Computed values

compound, symmetry, case, experiment, functional, remark, result
orthorhombic Cu2InSn, Pmc21, -, -, HSE06 hybrid DFT, -, average volume per atom 18.2 Å3/atom
orthorhombic Rb2KOCl, Cmcm, -, -, SevenNet-l3i5 (machine-learned potential), -, average volume per atom 30.7 Å3/atom
rhombohedral YZrPSe, R3m, -, -, r2SCAN meta-GGA, -, a 3.831 Å; unit cell dimension c 20.29 Å
tetragonal tungsten trioxide, P4/ncc, "Ni at the W position, with 12.5% nickel", undoped WO3 (P21/c): band gap 2.7 eV (indirect), DSH, "doubtful: the cells may differ in a second way, such as a distortion that only some of them made, so their differences needn't come from the stated change", calculated largest gap near EF 1.352 eV; calculated HOMO-LUMO energy gap ΔEHL 1.352 eV; highest spin magnetic moment among all atomic sites 1.272 μB
orthorhombic Ru2TaVO8, Imm2, -, -, r2SCAN meta-GGA, -, electronic DOS in a window of about ±0.4 eV centered on the Fermi energy 0.427 states/eV per atom; modulus of rigidity (Hill average) 102.2 GPa; polycrystalline Young's modulus (Hill) 271.2 GPa; highest Gamma-point phonon wavenumber of the calculated cell 784.6 cm^-1; polycrystalline Poisson's ratio ν (Hill average) 0.327; longitudinal sound velocity vl (polycrystalline) 7.338 km s⁻¹
hexagonal Zr3IrGa5, P-62m, -, -, HSE06 hybrid DFT, doubtful: it includes the strain energy of another functional's geometry, E_form -0.79 eV atom⁻¹
MgSc6HfN8, C2/m, "neutral Li interstitial, 48-atom cell", -, r2SCAN meta-GGA, -, largest displacement of a host atom 0.345 Å
monoclinic Ni2AuAgSn4, C2/m, "neutral Sn vacancy (next to 1 Ag, 2 Au and 3 Ni), 32-atom supercell", -, r²SCAN+rVV10, -, electronic DOS in a window of about ±0.4 eV centered on the Fermi energy 0.479 states/eV per atom